Computed values

(110)-oriented intermetallic BaCd2 surface in Imma, 8.8 Å film
functional: r2SCAN+rVV10+SOC
surface energy: 0.77 J m-2

Pt3Ga in I4/mcm, (101) surface, 6.7 Å film
functional: rev-vdW-DF2
remark: doubtful: it includes the strain energy of another functional's geometry
surface energy: 1.80 J m-2

(110)-oriented intermetallic Hf5NbFe4 surface in P4/mmm, 4.4 Å film
functional: PET-OMat-S (machine-learned potential)
surface energy: 1.82 J m-2

silver tin selenide Ag2SnSe3 in Fdd2, (010) face, 19.2 Å film
functional: DFT-PBEsol
surface energy: 0.31 J m-2

(100)-oriented SnMg2SiP4 surface in I-4, 14.5 Å film
functional: MACE-MPA-0 (machine-learned potential)
surface energy: 0.94 J m-2

gadolinium ditelluride (GdTe2) in P4/nmm, (100) face, 11.0 Å film
functional: HISS
remark: doubtful: it includes the strain energy of another functional's geometry
surface energy: 0.52 J m-2

barium platinum antimonide BaPt2Sb2 in C2/m, (110) face, 19.1 Å film
functional: hybrid DFT (HSE06)
remark: doubtful: it includes the strain energy of another functional's geometry
surface energy: 0.60 J m-2

barium thallium antimonide BaTlSb in P63mc, (10-10) face, 4.2 Å film
functional: DFT (r2SCAN)
remark: doubtful: it includes the strain energy of another functional's geometry
surface energy: 0.66 J m-2

(100)-oriented YLaSbO2 surface in I4mm, 7.8 Å film
functional: DFT (r2SCAN)
surface energy: 0.93 J m-2

(110)-oriented intermetallic IrPt8 surface in I4/mmm, 11.7 Å film
functional: WC
remark: doubtful: it includes the strain energy of another functional's geometry
surface energy: 2.14 J m-2

ZrTi2VN4 in R-3m, (11-20) surface, 4.5 Å film
functional: HISS
remark: doubtful: it includes the strain energy of another functional's geometry
surface energy: 2.81 J m-2

(10-10)-oriented intermetallic YPt2Al surface in P63/mmc, 7.5 Å film
functional: PET-OMAD-S (machine-learned potential)
surface energy: 1.90 J m-2

Na2SrCoO4 in I-4, (100) surface, 8.5 Å film
functional: hybrid DFT (HSE06)
surface energy: 0.76 J m-2

(100)-oriented Ga2In3AsSb4 surface in Imm2, 8.9 Å film
functional: DFT (LDA)
remark: doubtful: it includes the strain energy of another functional's geometry
surface energy: 0.57 J m-2

lanthanum gold oxide LaAuO in P4/nmm, (101) face, 3.5 Å film
functional: hybrid DFT (HSE06)
surface energy: 0.64 J m-2

(001)-oriented intermetallic PdAg2 surface in I4/mmm, 11.8 Å film
functional: r2SCAN+SOC
surface energy: 1.06 J m-2

(100)-oriented intermetallic CrPtNi3 surface in C2/m, 19.0 Å film
functional: WC
remark: doubtful: it includes the strain energy of another functional's geometry
surface energy: 2.68 J m-2

strontium tin sulfide SrSnS2 in P21/m, (010) face, 10.4 Å film
functional: PBEsol+D3(BJ)
remark: doubtful: it includes the strain energy of another functional's geometry
surface energy: 1.03 J m-2

calcium iridium cobalt silicide CaIrCoSi2 in I-4m2, (100) face, 5.9 Å film
functional: DFT-PBEsol
surface energy: 1.99 J m-2

SrIr2CuGa4 in R-3m, (11-20) surface, 10.6 Å film
functional: BEEF-vdW
remark: doubtful: it includes the strain energy of another functional's geometry
surface energy: 0.91 J m-2

(10-10)-oriented Ni3Pd3Ge2Si surface in P-62m, 16.1 Å film
functional: SevenNet-0 (machine-learned potential)
surface energy: 1.20 J m-2

LaSeCl in Pnma, (100) surface, 11.3 Å film
functional: DFT (r2SCAN)
surface energy: 0.72 J m-2

(001)-oriented intermetallic VW5Mo6 surface in Immm, 13.3 Å film
functional: HISS
remark: doubtful: it includes the strain energy of another functional's geometry
surface energy: 3.77 J m-2

InBP2 in P3m1, (11-20) surface, 9.0 Å film
functional: DFT-PBEsol
surface energy: -0.06 J m-2

Sc3Ru2IrAl3 in P-62m, (10-10) surface, 17.6 Å film
functional: DFT (r2SCAN)
surface energy: 1.70 J m-2

Ag4CuZn5 in P4/mmm, (110) surface, 6.3 Å film
functional: DFT-PBEsol
surface energy: 1.18 J m-2

lead sulfide Pb6S5 in C2/m, (110) face, 17.6 Å film
functional: DFT (r2SCAN)
surface energy: 0.30 J m-2

ruthenium iron phosphide RuFeP4 in P2/m, (110) face, 4.9 Å film
functional: SevenNet-0 (machine-learned potential)
surface energy: 0.49 J m-2

magnesium cadmium zinc selenide Mg2CdZnSe4 in Cm, (010) face, 8.3 Å film
functional: MACE-MPA-0 (machine-learned potential)
surface energy: 0.32 J m-2

(11-20)-oriented intermetallic RhPd surface in P3m1, 6.8 Å film
functional: optB88-vdW
remark: doubtful: it includes the strain energy of another functional's geometry
surface energy: 2.15 J m-2

titanium antimonide Ti5Sb3 in I4/mcm, (101) face, 7.2 Å film
functional: PET-OMat-S (machine-learned potential)
surface energy: 0.96 J m-2

Pd5Te in C2/m, (010) surface, 7.9 Å film
functional: DFT-PBEsol
surface energy: 1.68 J m-2